Computed values

Calculations on BaH$_2$GeO$_4$ [I$\bar{4}$2d, tetragonal] with r2SCAN yield a conduction-band effective mass of 0.43 mₑ.